At the r2SCAN+U, by a search for non-collinear orders level, MnPdF4 (R-3) shows a total magnetic moment allowing for noncollinear order of 2.33 μB per formula unit.

At the r2SCAN+DMFT on the frontier bands at 600 K level, monoclinic Ca2TaVO6 (P2_1/c) (bands: r2scan, kelvin: 600) shows an instantaneous on-site magnetic moment along a single axis from dynamical mean-field theory applied to the frontier bands of 2 μB.

At the r2SCAN+U+rVV10 level, the (010) surface of FeBrCl2 (C2/c) shows a surface energy per unit area of 0.11 J m-2.

At the r2SCAN+rVV10 level, orthorhombic FrNdMgPo3 (Cmcm) (remark: 4f levels left out) shows a computed band-gap energy of 1.61 eV.

According to r2SCAN+rVV10, NiBTe3 (Pnnm) has a ρ_calc of 6.98 g/cm^3, an E_hull (compound itself excluded from the hull) of 212 meV per atom, an energy of cohesion of 3.68 eV atom⁻¹ and a DOS at EF of 0.43 per eV per atom.

At the r2SCAN+U level, TiV5O8 (Cm) shows an average volume per atom of 10.9 Å³ per atom.

At the r2SCAN meta-GGA level, cubic FeNi7 (Fm-3m) shows an average volume per atom of 10.7 Å³ per atom.

According to r2SCAN+U, monoclinic FeV(BO3)2 (P2/c) has a maximum atomic magnetic moment μ_max of 4.05 μB, a Js of 0.00 T and a FM stabilisation energy against the most favourable competing order of -59 meV per magnetic atom.

According to r2SCAN meta-GGA, tetragonal V2Mn2C (P4/nmm) has a B0 of 122 GPa.

According to r2SCAN meta-GGA, CoNi2B (Pnma) has a maximum atomic magnetic moment μ_max of 1.51 μB, a Js of 0.61 T, a magnitude of the spin polarization at the Fermi level of 38 % and a FM stabilisation energy against the most favourable competing order of 14 meV per magnetic atom.

At the r2SCAN meta-GGA level, cubic HfZn (Pm-3m) shows a ρ_calc of 11.48 g/cm^3, an E_hull (compound itself excluded from the hull) of 11 meV per atom, an energy of cohesion of 4.15 eV atom⁻¹ and a DOS at EF of 0.23 per eV per atom.

According to HSE06 hybrid DFT, cubic K6MgSi8 (Pa-3) has a computed band-gap energy of 2.59 eV.

According to r2SCAN+rVV10, YBiHfO5 (P21/c) has an average volume per atom of 14.1 Å³ per atom.

At the r2SCAN+rVV10 level, monoclinic SnS3 (P2_1/m) shows a ρ_calc of 2.74 g/cm^3, an E_hull (compound itself excluded from the hull) of 58 meV per atom and an energy of cohesion of 3.51 eV atom⁻¹.

At the r2SCAN+rVV10 level, hexagonal CoTi2Te5 (P6_3/mmc) shows a ΔEf of -0.52 eV atom⁻¹.

At the r2SCAN meta-GGA level, orthorhombic Nb10V14GaSn7H2 (Pmmm) shows a maximum atomic magnetic moment μ_max of 1.69 μB, a Js of 0.00 T and a magnitude of the spin polarization at the Fermi level of 0.00 %.

At the r2SCAN meta-GGA level, trigonal ZrMnAs2 (P-3m1) shows a ρ_calc of 5.57 g/cm^3, an E_hull (compound itself excluded from the hull) of 185 meV per atom, an energy of cohesion of 4.37 eV atom⁻¹ and a DOS at EF of 0.35 per eV per atom.

According to r2SCAN+U+rVV10, monoclinic NiCo2SnO6 (Pc) has an average volume per atom of 9.8 Å³ per atom.

According to r2SCAN+DMFT at 600 K with a fixed double counting, monoclinic Fe2Rh3Si (C2/m) has a magnetic-ion contribution to the states at the poorer edge of the DMFT gap (0 if there is no gap or a wide band sets it) of 0.00 % and a mean persistent Fe moment (DMFT) of 2.68 μB.

According to r2SCAN meta-GGA, rhombohedral GaSi5 (R-3m) has a ΔEf of 0.02 eV atom⁻¹.

At the r2SCAN meta-GGA level, monoclinic Au2Sn (Cm) (without spin polarization) shows a ΔEf of -0.05 eV atom⁻¹.

At the r2SCAN meta-GGA level, rhombohedral MgBe4O5 (R3m) shows a ΔEf of -2.83 eV atom⁻¹.

At the r2SCAN+rVV10 level, monoclinic PdSiSe3 (C2/m) shows a ρ_calc of 5.17 g/cm^3 and an energy of cohesion of 3.93 eV atom⁻¹.

According to r2SCAN meta-GGA, monoclinic YZn2MoO6 (Pc) has a maximum atomic magnetic moment μ_max of 0.45 μB, a Js of 0.00 T and a FM stabilisation energy against the most favourable competing order of -4 meV per magnetic atom.

At the DFT (HSE06) level, monoclinic Ni2FeAlV2O8 (C2/m) (start: HSE06) shows a HSE06 generalized Kohn–Sham gap underlying the G₀W₀ calculation of 2.12 eV.

According to r2SCAN+rVV10, trigonal Sc6Zr2S9 (P-31m) has a ΔEf of -2.10 eV atom⁻¹.

At the r2SCAN meta-GGA level, monoclinic zinc silicate (Zn2SiO4) (P2_1/c) shows a computed lowest direct bandgap of 3.45 eV. Experimentally, Zn2SiO4 (willemite, R-3) has a band gap of 5.4 eV.

According to r2SCAN meta-GGA, tetragonal Co5Rh4Be3 (P4/mmm) has an average volume per atom of 11.1 Å³ per atom.

According to r2SCAN+rVV10, ScSbF6 (P42/mcm) has a ΔEf of -3.29 eV atom⁻¹.

According to r2SCAN+rVV10, orthorhombic LaNbV2Se5 (Cmcm) has a maximum atomic magnetic moment μ_max of 2.42 μB, a Js of 0.00 T and a FM stabilisation energy against the most favourable competing order of -77 meV per magnetic atom.

According to r2SCAN+U, FeO (P42/mmc) has a current spin polarization along the optimal direction of 0.00 %, a largest altermagnetic splitting between spin-up and spin-down bands of 0.00 eV, a mean altermagnetic band splitting of 0.000 eV and an energy by which the lowest altermagnetic ordering is favored over its best non-AM competitor of -47.5 meV per magnetic atom.

At the r2SCAN meta-GGA level, the (201) surface of HfPd6Ga (P4/mmm) shows a work function φ of 4.64 eV.